Simulation summary

formula; space group; system; theory; result
ordered InP0.375As0.625; P3m1; Al(In) defect (site 3 of 8), substituted fraction x = 1/24; r²SCAN; "calculated maximum gap around the Fermi energy 0.499 eV; calculated ε(lowest unoccupied) − ε(highest occupied) 0.499 eV"
Al3In2PAs4; Cm; -; MACE-MPA-0 (machine-learned potential); bulk modulus B0 71 GPa
SnAlBaH; P3m1; neutral V(Ba) defect, supercell size: 36 atoms; mBJ; maximum spin magnetic moment on a single atom 0.000 Bohr magnetons
V3Al; Fm-3m; (110) surface, 4.2 Å film; r²SCAN; density of states within about 0.2 eV of the Fermi energy 0.963 states/eV per atom